Computed values

| formula | symmetry | system | theory | electron work function [eV] |
|---|---|---|---|---|
| Au8Al (101) | I4/mmm, #139 | 3.6 Å film | DFT (LDA) | 5.36 |